First-principles data

monoclinic Mn$_{2}$VO$_{9}$ (space group P2$_{1}$, no. 4) was studied in r2SCAN+U+rVV10, where its Bader volume averaged over Mn sites equals 7.2 Å³, its Bader volume averaged over V sites equals 6.6 Å³ and its Bader volume averaged over O sites equals 15.3 Å³.